PBE+D3(BJ) predicts that SnS2 [P63/mmc] has an energy relative to the Fd-3m structure of 273.1 meV/atom.